At the r2SCAN ΔSCF on HSE06 geometries level, an O atom (bonded to 2 Ga at 1.78 to 1.95 Å and 1 Al at 1.94 Å; 3.9 Å from the defect's centre; 0.8 Å into the amorphous InGaZnO4 from the interface) at an O vacancy with added 2 H (charge +2; 1.7 Å into the amorphous InGaZnO4 from the interface) in a stack of amorphous Al2O3 on amorphous InGaZnO4 (remark: atoms' shifts narrowly missed their lab check; one small model of the interface) shows a core-level O 1s binding-energy shift (relative to the same atom without the defect) of 0.96 eV.
According to PBEsol ΔSCF on r2SCAN+rVV10 geometries, a surface O atom (bonded to 2 Al, and to Hf of the adsorbate; accepting an H bond from O; level with the adsorbate-free surface's top heavy atom) beside the adsorbed product of the step O-H* + Hf(NEtMe)4 → O-Hf(NEtMe)3* + HNEtMe on α-Al₂O₃ (0001) (hydroxylated, bridging OH: 15.3 nm⁻²) (coverage 0.73 per nm²) (remark: its lab check passed, but had no case like this; the product may have lower forms) has a core-level O 1s binding-energy shift (relative to the substrate's own line) of -0.75 eV.
According to HSE06 ΔSCF on r2SCAN geometries, an O atom (neighbours Zn at 1.98 Å (which has 4 O), Zn at 2.05 Å (4 O), Zn at 2.09 Å (5 O), In at 2.33 Å (5 O)) in In-Zn-O in the amorphous phase (In:Zn at. ratio 1:2) (defect-free, quenched sample 5) (remark: not checked against measurements; a learned potential made the glass) has a core-level O 1s binding-energy shift (relative to its element's mean in the defect-free film) of -0.39 eV.
At the r2SCAN ΔSCF on HSE06 geometries level, an O atom (bonded to 1 Ga at 1.89 Å, 1 W at 1.90 Å and 1 In at 2.22 Å; bonded to the added W; 6.3 Å into the amorphous InGaZnO4 from the other interface) at W on Ga's site with added H (charge +3; spin moment 1 μB; 6.8 Å into the amorphous InGaZnO4 from the interface) in a stack of a-SiO₂/a-InGaZnO₄ stack (remark: atoms' shifts narrowly missed their lab check; one small model of the interface; the mean of any spin-split line; includes a wider rearrangement of the stack; an unsure alignment) shows a core-level O 1s binding-energy shift (relative to the same atom without the defect) of 1.26 eV.
At the PBEsol ΔSCF on HSE06 geometries level, an O atom (bonded to 1 Si at 1.64 Å and 2 Hf at 2.15 to 2.27 Å; 2.6 Å from the defect's centre; 0.2 Å into the amorphous SiO2 from the interface) at interstitial H (charge -1; 0.5 Å into the amorphous SiO2 from the interface) in a stack of a-Hf₀.₅Zr₀.₅O₂/a-SiO₂ stack (remark: atoms' shifts narrowly missed their lab check; one small model of the interface; includes a wider rearrangement of the stack) shows a core-level O 1s binding-energy shift (relative to the same atom without the defect) of 0.60 eV, an initial-state part of the O 1s shift (relative to the same atom without the defect) of 0.65 eV and a final-state (screening) part of the O 1s shift (relative to the same atom without the defect) of -0.05 eV.
At the r2SCAN ΔSCF on HSE06 geometries level, an O atom (bonded to 1 H at 0.96 Å and 3 Zr at 2.24 to 2.50 Å; bonded to the added H; 1.8 Å into the amorphous ZrO2 from the interface) at interstitial H (charge +1; 0.9 Å into the amorphous ZrO2 from the interface) in a stack of a-ZrO₂/a-SiO₂ stack (remark: atoms' shifts narrowly missed their lab check; one small model of the interface; includes a wider rearrangement of the stack) shows a core-level O 1s binding-energy shift (relative to the mean line inside the amorphous ZrO2 without the defect) of 2.08 eV.
According to HSE06 ΔSCF on r2SCAN+rVV10 geometries, an O atom (bonded to H and C; donating an H bond to O) of intact adsorbed EtCOOH on hydroxylated monoclinic ZrO2(-111), with 4.5 bridging OH per nm² (coverage 0.75 per nm²) (remark: not checked against measurements; at best metastable, as a reacted form is lower; a bond of the surface opens) has a core-level O 1s binding-energy shift (relative to O bonded to H and C in gaseous EtCOOH) of -2.54 eV.
At the r2SCAN ΔSCF on HSE06 geometries level, an O atom (bonded to 1 Si at 1.63 Å and 2 Al at 1.84 to 2.15 Å; 2.7 Å from the defect's centre; 0.3 Å into the amorphous SiO2 from the interface) at an O vacancy with added 2 H (charge 0; 1.3 Å into the amorphous Al2O3 from the interface) in a stack of a-Al₂O₃/a-SiO₂ stack (remark: atoms' shifts narrowly missed their lab check; one small model of the interface; includes this model's interface dipole) shows a core-level O 1s binding-energy shift (relative to the mean line inside the amorphous Al2O3 without the defect) of 0.03 eV.
At the HSE06 ΔSCF on r2SCAN geometries level, an O atom (neighbours Ga at 1.90 Å (which has 4 O), Zn at 2.03 Å (4 O), In at 2.08 Å (4 O), In at 2.41 Å (5 O); 2.58 Å from the defect) at an O vacancy (charge +2; the missing O was bonded to 4 In; nearest metals In at 2.0 Å, In at 2.3 Å, In at 2.3 Å, In at 2.4 Å and Ga at 3.8 Å) in amorphous indium gallium zinc oxide with an atomic ratio of In:Ga:Zn = 2:3:1 (remark: not checked against measurements; a learned potential made the glass; includes a lasting rearrangement of the glass; without the cell's charged background, about 0.2 eV higher per unit of positive charge) shows a core-level O 1s binding-energy shift (relative to its element's mean in the defect-free film) of 0.84 eV.
According to r2SCAN ΔSCF, Ga on Si's site next to O on C's site in 4H-SiC [P63mc] (4H polytype, charge -1, on the C site with 4 Si at 1.89 Å and the Si site with 4 C at 1.89 to 1.90 Å, atom: O with 2 Si at 1.67 to 1.68 Å and 1 Ga at 2.25 Å, part of the defect) (remark: such values missed their lab check) has a core-level O 1s binding-energy shift (relative to O on C's site at charge +2) of -3.22 eV, an initial-state part of the O 1s shift (relative to O on C's site at charge +2) of -3.73 eV and a final-state (screening) part of the O 1s shift (relative to O on C's site at charge +2) of 0.51 eV.
At the LAK ΔSCF on r2SCAN geometries level, an O atom (neighbours Ga at 1.88 Å (which has 5 O), Ga at 1.92 Å (3 O), In at 2.08 Å (5 O); 3.23 Å from the defect) at an O vacancy with one H 3.2 Å away (charge -1; as H on metal; the missing O was bonded to 1 In and 2 Ga; the metals nearest to the vacant site are In at 1.7 Å, Ga at 1.7 Å, Ga at 2.2 Å, Ga at 2.6 Å and Ga at 3.5 Å) in In-Ga-O in the amorphous phase (In:Ga at. ratio 1:1) (remark: not checked against measurements; a learned potential made the glass; metals trap two of the electrons, and in HSE06 such forms are almost never as stable as charge +1; includes a lasting rearrangement of the glass; without the cell's charged background, about 0.2 eV higher per unit of positive charge) shows a core-level O 1s binding-energy shift (relative to its element's mean in the defect-free film) of -0.52 eV.
According to PBEsol ΔSCF on r2SCAN+rVV10 geometries, an O atom (bonded to C and Si, and to Ti of the surface; one of 2 alike) of intact adsorbed Si(OEt)4 on bare C54-TiSi2(001) (coverage 0.64 per nm²) (remark: not checked against measurements; the thin slab distorts; the surface is metastable, as it has a lower form) has a core-level O 1s binding-energy shift (relative to O bonded to C and Si in gaseous Si(OEt)4, after adding the adsorbate-free surface's work function) of -1.97 eV.
At the LAK ΔSCF on r2SCAN geometries level, an O atom (neighbours Ga at 1.84 Å (which has 4 O), Ga at 1.90 Å (5 O), Ga at 1.94 Å (4 O); 1.95 Å from the defect) at an O vacancy with one H 4.0 Å away (charge +1; as H on metal; the missing O was bonded to 3 Ga; the metals nearest to the vacant site are Ga at 1.7 Å, Ga at 2.1 Å, Ga at 2.4 Å, Ga at 3.0 Å and Ga at 3.4 Å) in Ga-Zn-O in the amorphous phase (Ga:Zn at. ratio 5:1) (remark: not checked against measurements; a learned potential made the glass; includes a lasting rearrangement of the glass; without the cell's charged background, about 0.2 eV higher per unit of positive charge) shows a core-level O 1s binding-energy shift (relative to its element's mean in the defect-free film) of 0.27 eV.
According to r2SCAN ΔSCF, an O atom (neighbours In at 2.15 Å (which has 6 O), In at 2.15 Å (6 O), In at 2.18 Å (5 O), In at 2.19 Å (5 O); 2.98 Å from the defect) at an O vacancy holding one H (charge +1; as H on metal; the missing O was bonded to 2 In and 2 Zn; nearest metals Zn at 2.0 Å, In at 2.3 Å, In at 2.3 Å, Zn at 3.0 Å and Zn at 3.1 Å) in amorphous indium gallium zinc oxide with an atomic ratio of In:Ga:Zn = 2:1:3 (remark: not checked against measurements; a learned potential made the glass; without the cell's charged background, about 0.2 eV higher per unit of positive charge) has a core-level O 1s binding-energy shift (relative to its element's mean in the defect-free film) of 0.38 eV.
According to LAK ΔSCF on r2SCAN geometries, an O atom (bonded to 4 Hf at 2.04 to 2.56 Å; 3.2 Å from the defect's centre; 4.5 Å into the amorphous HfO2 from the electrode's outer plane) at F on O's site (1.8 Å into the amorphous HfO2 from the electrode's outer plane) in a stack of amorphous HfO₂ film with Ti₃AlC(001) top and bottom electrodes (remark: atoms' shifts narrowly missed their lab check; one small model of the interface; the stack's own moments are left out) has a core-level O 1s binding-energy shift (relative to the same atom without the defect) of 0.16 eV.
According to PBEsol ΔSCF on HSE06 geometries, an O atom (bonded to 4 Zr at 2.13 to 2.27 Å; 2.3 Å from the defect's centre; 4.2 Å into the amorphous ZrO2 from the interface) at an O vacancy (charge 0; 5.5 Å into the amorphous ZrO2 from the interface) in a stack of a-ZrO₂/a-Al₂O₃ stack (remark: atoms' shifts narrowly missed their lab check; one small model of the interface) has a core-level O 1s binding-energy shift (relative to the same atom without the defect) of -0.01 eV, an initial-state part of the O 1s shift (relative to the same atom without the defect) of 0.12 eV and a final-state (screening) part of the O 1s shift (relative to the same atom without the defect) of -0.13 eV.
At the PBEsol ΔSCF on r2SCAN+rVV10 geometries level, an O atom (bonded to C, and to Ga of the surface; O-C 1.17 Å, O-surface Ga 2.17 Å) of intact adsorbed Mo(CO)6 on adsorbate-free β-Ga₂O₃(010) (coverage 0.73 per nm²) (remark: not checked against measurements; the surface is metastable, as it has a lower form) shows a core-level O 1s binding-energy shift (relative to O bonded to C in gaseous hexacarbonylmolybdenum) of -0.25 eV.
At the r2SCAN ΔSCF level, an O atom (neighbours Ga at 1.85 Å (which has 4 O), Ga at 1.87 Å (4 O), Ga at 1.91 Å (5 O); 2.41 Å from the defect) at an O vacancy (charge +2; the missing O was bonded to 1 In and 3 Ga; nearest metals Ga at 2.1 Å, Ga at 2.2 Å, Ga at 2.3 Å, In at 2.5 Å and Ga at 3.1 Å) in amorphous In-Ga-Zn oxide (In:Ga:Zn = 1:4:1) (remark: not checked against measurements; a learned potential made the glass; includes a lasting rearrangement of the glass; without the cell's charged background, about 0.2 eV higher per unit of positive charge) shows a core-level O 1s binding-energy shift (relative to its element's mean in the defect-free film) of 0.70 eV.
According to r2SCAN ΔSCF on r2SCAN+rVV10 geometries, an O atom (in HOZn; bonded to H and Zn, and to Hf of the surface) of the adsorbed product of the step O-ZnEt* + H2O → O-Zn(OH)* + C2H6 (earlier: ZnEt2 binds at O-H and loses Et as C2H6) on hydroxylated monoclinic HfO₂(1̄11) surface (2.3 terminal OH/nm², 2.3 bridging OH/nm²) (coverage 0.76 per nm²) (remark: not checked against measurements; the product may have lower forms) has a core-level O 1s binding-energy shift (relative to O bonded to 2 H in gaseous H2O) of -3.08 eV, an initial-state part of the O 1s shift (relative to O bonded to 2 H in gaseous H2O) of 0.15 eV and a final-state (screening) part of the O 1s shift (relative to O bonded to 2 H in gaseous H2O) of -3.23 eV.
At the PBEsol ΔSCF on HSE06 geometries level, an O atom (bonded to 2 Si at 1.62 to 1.66 Å with an angle of 136°; 3.6 Å from the defect's centre; 0.5 Å into the amorphous SiO2 from the interface) at a Si dangling bond (backed by three Si, a centre of the Pb family) (charge 0; spin moment 1 μB; 1.1 Å into the Si from the interface) in a stack of SiO2 on Si(111) (remark: atoms' shifts narrowly missed their lab check; one small model of the interface; the mean of any spin-split line) shows a core-level O 1s binding-energy shift (relative to the same atom without the defect) of -0.03 eV.
According to HSE06 ΔSCF on r2SCAN+rVV10 geometries, an O atom (in C6H19N3OTa; bonded to H and Ta) of the adsorbed product of the step O-Ta(NMe2)4* + H2O → O-Ta(NMe2)3(OH)* + HNMe2 (earlier: Ta(NMe2)5 binds at O-H and loses NMe2 as HNMe2) on InGaZnO₄ (amorphous, 6.9 surface OH per nm²) (coverage 0.86 per nm²) (remark: not checked against measurements; one small patch, and a learned potential made the glass; the surface is metastable, as it has a lower form; the product may have lower forms) has a core-level O 1s binding-energy shift (relative to O bonded to 2 H in gaseous H2O) of -3.63 eV.
According to HSE06 ΔSCF on HSE06+D3(BJ) geometries, an O atom (bonded to 1 H at 1.38 Å and 1 Si at 1.55 Å with an angle of 134°; 0.0 Å from the defect's centre; 1.5 Å into the amorphous SiO2 from the interface) at an O dangling bond (backed by one Si) (charge -1; 1.5 Å into the amorphous SiO2 from the interface) in a stack of single-layer MoS₂ with an amorphous SiO₂ overlayer (remark: atoms' shifts narrowly missed their lab check; one small model of the interface) has a core-level O 1s binding-energy shift (relative to the same atom without the defect) of -4.74 eV.
At the r2SCAN ΔSCF level, an O atom (of a hydroxyl; neighbours Ga at 1.84 Å (which has 4 O), Zn at 2.00 Å (4 O); H at 0.973 Å; 0.97 Å from the defect) at interstitial H (charge +1; as a hydroxyl; nearest metals Ga at 2.5 Å, Zn at 2.6 Å, Ga at 3.2 Å, Zn at 3.3 Å and Ga at 3.3 Å) in Ga-Zn-O in the amorphous phase (Ga:Zn at. ratio 2:1) (remark: a learned potential made the glass; includes a lasting rearrangement of the glass; without the cell's charged background, about 0.2 eV higher per unit of positive charge) shows a core-level O 1s binding-energy shift (relative to its element's mean in the defect-free film) of 1.50 eV.
At the HSE06 ΔSCF level, an O atom (bonded to 2 Ga at 1.81 to 1.91 Å and 1 Zn at 1.94 Å; 2.7 Å from the defect's centre; 2.3 Å into the amorphous In3GaZn2O8 from the interface) at an O vacancy with added NH (charge +3; spin moment 1 μB; 1.0 Å into the amorphous In3GaZn2O8 from the interface) in a stack of a-Al₂O₃/a-In₃GaZn₂O₈ stack (remark: atoms' shifts narrowly missed their lab check; one small model of the interface; the mean of any spin-split line; includes a wider rearrangement of the stack; atoms move off their sites) shows a core-level O 1s binding-energy shift (relative to the mean line inside the amorphous In3GaZn2O8 without the defect) of 0.80 eV.